DFT results

[PET-OMAD-S (machine-learned potential)] Cd2KCsAs2 (#99): formation energy per atom = -0.41 eV atom⁻¹
[LAK] Zn3SSe2 (#119) (remark: doubtful: it includes the strain energy of another functional's geometry): formation energy per atom = -0.96 eV atom⁻¹
[PBEsol+D3] BiCa4Te2Br (#139): formation energy per atom = -1.64 eV atom⁻¹
[PET-MAD-S 1.6 (machine-learned potential)] ordered NbAs0.25P0.75 (#25): formation energy per atom = -1.02 eV atom⁻¹
[hybrid DFT (HSE06)] In2Te3 (I41md) (remark: doubtful: it includes the strain energy of another functional's geometry): formation energy per atom = -0.43 eV atom⁻¹ [experiment: In2Te3 (F-43m): formation enthalpy -45.8 kcal/mol (298 K)]
[r²SCAN+SOC] AlIn4P3Sb2 (#44) (remark: doubtful: it includes the strain energy of another functional's geometry): formation energy per atom = -0.31 eV atom⁻¹
[DFT-PBEsol] Mn2CuGe (P4/mmm): formation energy per atom = -0.02 eV atom⁻¹
[DFT-PBEsol] Zr3CoZn2 (P4/mmm) (remark: not the ground state; doubtful): formation energy per atom = -0.29 eV atom⁻¹
[MACE-MPA-0 (machine-learned potential)] Zn2NiRh (#123): formation energy per atom = -0.34 eV atom⁻¹
[DFT-PBEsol] Zr6C (#162): formation energy per atom = -0.23 eV atom⁻¹
[hybrid DFT (HSE06)] SrPd2Sn2 (C2/m): formation energy per atom = -0.82 eV atom⁻¹
[LAK] Pb5Si2C (#156): formation energy per atom = 0.60 eV atom⁻¹
[DFT-PBEsol] Al3GaP3Sb (#25): formation energy per atom = -0.37 eV atom⁻¹
[vdW-DF3-opt2] ZnPtMg2Sr (#107) (remark: doubtful: it includes the strain energy of another functional's geometry): formation energy per atom = -0.52 eV atom⁻¹
[PET-OMat-S (machine-learned potential)] Ca2NBr (R3m): formation energy per atom = -1.47 eV atom⁻¹
[DFT-PBEsol] Nb3CN2 (#38): formation energy per atom = -0.97 eV atom⁻¹
[DFT-PBEsol] Y2Sc2GaN5 (Immm): formation energy per atom = -1.46 eV atom⁻¹
[LAK] 2H-copper aluminum oxide (#194) (remark: doubtful: it includes the strain energy of another functional's geometry): formation energy per atom = -2.37 eV atom⁻¹
[r²SCAN+rVV10] diiron boride (#12): formation energy per atom = -0.22 eV atom⁻¹ [experiment: Fe2B (I4/mcm): formation enthalpy -71.13 kJ/mol, or -0.2457 eV/atom (298 K)]
[PET-OMat-S+D3(BJ) (machine-learned potential)] HfCl2I2 (#13): formation energy per atom = -1.68 eV atom⁻¹
[hybrid DFT (HSE06)] TiW3CN3 (#99) (remark: doubtful: it includes the strain energy of another functional's geometry): formation energy per atom = -0.30 eV atom⁻¹
[BLYP] MgZn2BaSi2O8 (#147): formation energy per atom = -2.60 eV atom⁻¹
[DFT-PBEsol] TaNbRu4Ni2 (I4/mmm): formation energy per atom = -0.24 eV atom⁻¹
[hybrid DFT (HSE06)] AgCuYCa (#216): formation energy per atom = -0.18 eV atom⁻¹
[PBEsol+D3(BJ)] CdSnPAs (I212121): formation energy per atom = -0.02 eV atom⁻¹
[DFT-PBEsol] MgCa2NAs (#123): formation energy per atom = -1.06 eV atom⁻¹
[LAK] Sc2O (#164): formation energy per atom = -2.07 eV atom⁻¹
[DFT-PBEsol] Ga4ZnMgO8 (#216): formation energy per atom = -2.07 eV atom⁻¹
[PET-MAD-S 1.6 (machine-learned potential)] AlZnCa (#189): formation energy per atom = -0.33 eV atom⁻¹
[SOGGA11] ordered Fe3Sn0.5Si0.5 (#123): formation energy per atom = -0.11 eV atom⁻¹
[PET-MAD-S 1.6 (machine-learned potential)] Al2InSc4N7 (#160): formation energy per atom = -1.62 eV atom⁻¹
[DFT-PBEsol] ZnLaGe (#129): formation energy per atom = -0.41 eV atom⁻¹